Crystal	Symmetry	System	Method	Remark	Result
Pt3 S4 Se4 Sn1	Cm, #8	two-dimensional crystal, 1-layer	r²SCAN+D3(BJ)	-	ΔH_f -0.40 eV/atom
Nb1 W7	R3̄m, #166	neutral W antisite on the Nb site (W_Nb), Nb-rich limit, 32-atom supercell	PET-OMAD-S (machine-learned potential)	-	formation energy 0.16 eV
Cd2 Hg2 S2 Se3 Zn1	Cm, #8	-	Stillinger-Weber (force field)	-	transverse sound velocity v_t of the polycrystalline aggregate 2.105 km/s; Debye temperature Θ_D from the average sound velocity 237.5 K
(100) In1 Rh8 surface	I4/mmm, #139	d_slab = 8.1 Å	LDA	-	density of states within about 0.2 eV of the Fermi energy 1.753 states/eV per atom
(010) As4 Ga2 In3 P1 surface	Cm, #8	d_slab = 6.2 Å	r²SCAN+rVV10	doubtful: it includes the strain energy of another functional's geometry	γ_surf 0.79 J m⁻²
(112̄0) Au1 Ba1 Ge1 surface	P6̄m2, #187	d_slab = 4.4 Å	PBEsol	-	density of states within about 0.2 eV of the Fermi energy 1.126 states/eV per atom
β-zinc molybdate	-	-	HSE06	-	shortest interatomic distance 1.756 Å
BaPtSi3	I4mm	Ag substituting for Pt, 1 in 5	AM05	-	density of states within about 0.4 eV of the Fermi energy 0.325 states/eV per atom
(001) Ag1 Au5 Pd6 surface	P2/m, #10	d_slab = 6.9 Å	HSE06	doubtful: it includes the strain energy of another functional's geometry	γ_surf 1.07 J m⁻²
Ge1 Pd1 Se4	P2/m, #10	-	rVV10	-	ΔH_f -0.18 eV/atom
Mg1 Sb2 Sn1	I4̄2d, #122	-	LDA	-	calculated energy band gap 0.24 eV
Cs1 H6 K1 Si1	F4̄3m, #216	neutral H self-interstitial (Hᵢ), 72 atoms per supercell	r²SCAN+D3(BJ)-ATM	-	calculated max. energy gap near E_F 2.094 eV; calculated HOMO-LUMO gap 0.351 eV
Fr2MgS2	Ibam	-	HSE06	-	ΔH_f -1.32 eV/atom
Al2 Pt3 Zr1	P6₃/mmc, #194	substitutional Zn on the Al site (Zn_Al), 1 in every 12 substituted	PBEsol	-	substitution energy E_sub 0.89 eV
Ga6P2As3Sb	Pmm2	-	r²SCAN+SOC	doubtful: it includes the strain energy of another functional's geometry	ΔH_f -0.42 eV/atom
CoTeO₃ (cobalt tellurite)	Pnma, #62	(001) slab, d_slab = 10.5 Å	HISS	not the ground state; doubtful: it includes the strain energy of another functional's geometry	γ_surf 0.48 J m⁻²
LiNbO3-type magnesium titanate	-	-	PBEsol	-	m_e* 1.82 m0
(101) Ag1 Cu4 surface	P4/nmm, #129	d_slab = 10.7 Å	HSE12s	-	work function 4.21 eV
Hf2 S4 Se2 Zr1	P3m1, #156	substitutional Sb on the Se site (Sb_Se) (next to 3 Hf), 1 in every 8 substituted	r²SCAN+D3(BJ)	-	length of lattice vector a 3.674 Å; lattice constant c 18.18 Å; average distance from the dopant site to its 3 nearest neighbors 2.935 Å; per-atom volume change ΔV/V_0 0.767 %
As1 Sb3 Sc4	Cmmm, #65	-	SG4	-	density of states within about 0.4 eV of the Fermi energy 0.220 states/eV per atom
Ga1 Na1 Si1	P3̄m1, #164	substitutional Mg on the Na site (Mg_Na), 1 in every 18 substituted	r²SCAN	-	calculated max. energy gap near E_F 0.324 eV; calculated HOMO-LUMO gap 0.000 eV
(010) imiterite Ag₂HgS₂ surface	-	d_slab = 3.9 Å	HSE06	-	mean NN distance 2.420 Å; film thickness measured between the outermost atomic centers 2.254 Å; shortest interatomic distance 2.359 Å
Hf4ZnN3	P63/mmc	Mg substituting for Zn, 1 in 6	SevenNet-l3i5 (machine-learned potential)	-	substitution energy E_sub 0.52 eV
Bi1 Sc2 Sn3	I4₁/amd, #141	neutral Sc self-interstitial (Scᵢ), 24-atom cell, chemical potentials of the pure elements	r²SCAN	-	formation energy 1.86 eV